We ran HISS on the (110) surface plane of Mo3W4Ta4 (space group No. 12) (8.9 Å thick film) and found that its computed band gap is 0.00 eV. When the (11-20) surface plane of Mo2TaCN2 (space group No. 187) (7.2 Å thick film) is calculated with HSE06, the computed band gap is 0.00 eV.